Formula; Space group; System; Functional; Result
BaCu2S2; Pnma, orthorhombic; -; an optimally tuned hybrid (PBE-based, with a spin-orbit correction); calculated Eg,dir − Eg,fund (OT hybrid functional) 0.00 eV
Ti3GeN2; P6_3/mmc, hexagonal; rich: N; GGA-PBEsol; "γ (most stable face and termination, N-rich limit) 1.71 J m⁻²; electron work function for the energetically most favorable surface orientation and termination in the nitrogen-rich limit 3.40 eV"
NaSn2P3; Cmc2_1, orthorhombic; -; r2SCAN meta-GGA; ΔHf -0.14 eV atom⁻¹
Sr2Bi3(100); Pnna, orthorhombic; -; r2SCAN meta-GGA; surface energy 0.43 J m⁻²